Simulation summary

trigonal lead(II) ferrocyanide in P-3, No. 147 / HSE06 / theoretical least direct gap 4.76 eV